formula, symmetry, system, functional, energy of formation [eV/atom], experimental value
Ti6Sn5, No. 194, -, PBEsol, -0.44, -
Rb4ZrO4, P-421c, -, r2SCAN, -2.17, -
RbBaF3, No. 129, -, r2SCAN, -3.59, -
Sc2Rh4PtB2Te, No. 127, -, PBEsol, -0.73, -
ZrTeSe, No. 11, -, optB86b-vdW, -1.12, -
La2RuPdGe2, No. 59, without spin polarization, r2SCAN+rVV10, -0.89, -
Ni3Al2Ge, No. 63, -, r2SCAN, -0.47, -
CuAlSeS, No. 26, -, r2SCAN+rVV10, -0.84, -
Ba2NiP, No. 63, -, r2SCAN, -0.59, -
Y2Ge3Cl12, No. 147, -, r2SCAN+D4, -1.68, -
Ba2CaPd2, No. 127, -, r2SCAN, -0.49, -
Pd8P, Cmmm, -, r2SCAN, -0.24, -
LiBO2, No. 33, -, r2SCAN, -2.56, "LiBO2 (P21/c): formation enthalpy -1019.2 kJ/mol, or -2.6409 eV/atom (298.15 K)"
diaspore (AlO(OH)), No. 62, -, r2SCAN, -2.50, "formation enthalpy -999.4 kJ/mol (diaspore, 298.15 K)"
2H-YCuO2, No. 194, -, r2SCAN+rVV10, -2.62, -
YCuCl4, No. 88, -, r2SCAN, -1.92, -
Re4As6Se3, R3m, -, r2SCAN, -0.25, -
AlVO4, No. 2, -, r2SCAN, -2.86, -
LaPt2In, No. 194, -, r2SCAN, -1.02, -
Hf2Te, No. 12, -, r2SCAN, -0.56, -
CsAu(IO3)4, No. 5, -, r2SCAN, -0.45, -
Gd2Cu3Sn6, No. 107, -, r2SCAN, -0.34, -
Ir3PtB, P-3m1, -, r2SCAN, -0.05, -
Hg2NBr, P63/mmc, -, r2SCAN+rVV10, 0.13, Hg2NBr (phase not stated): formation enthalpy 15 kcal/mol